Task: estimate the r2SCAN result for LaFe2Ge2 (I4/mmm).
Answer: principal EFG component Vzz at the La site -2.64 ×10²¹ V/m², EFG asymmetry parameter η at the La site 0.00, absolute value of the nuclear quadrupole coupling constant of lanthanum 13.1 MHz, position of the highest-frequency peak in the lanthanum NQR spectrum 2.81 MHz, principal EFG component Vzz at the Fe site -1.22 ×10²¹ V/m² and EFG asymmetry parameter η at the Fe site 0.00

Q: What does r2SCAN+rVV10 give for Te3SeO8 (P-1)?
A: The principal EFG component Vzz at the Se site is -35.9 ×10²¹ V/m² and the EFG asymmetry parameter η at the Se site is 0.10.

Q: What does r2SCAN give for Ca2PdSn6 (Amm2)?
A: The principal EFG component Vzz at the Pd site is -4.18 ×10²¹ V/m², the EFG asymmetry parameter η at the Pd site is 0.35, the absolute value of the nuclear quadrupole coupling constant of palladium is 66.6 MHz and the position of the highest-frequency peak in the palladium NQR spectrum is 19.5 MHz.

Task: estimate the r2SCAN result for Sr3Au2In (P4/mmm).
Answer: principal EFG component Vzz at the In site -13.4 ×10²¹ V/m², EFG asymmetry parameter η at the In site 0.00, absolute value of the nuclear quadrupole coupling constant of indium 250 MHz and position of the highest-frequency peak in the indium NQR spectrum 41.7 MHz